DFT results

| Formula | Symmetry | Method | Result |
|---|---|---|---|
| TiIrZnGa | F-43m, no. 216 | r2SCAN | number of 3d electrons per titanium atom in filled states 3.1; titanium 3d band centre (filled states only, valence band top at zero) -2.15 eV; number of 5d electrons per iridium atom in filled states 8.1; iridium 5d band centre (filled states only, valence band top at zero) -3.22 eV; number of 3d electrons per zinc atom in filled states 9.9; zinc 3d band centre (filled states only, valence band top at zero) -8.00 eV |
| Heusler LiPd₂Ge | Fm-3m, no. 225 | r2SCAN | average volume per atom 13.7 Å^3/atom |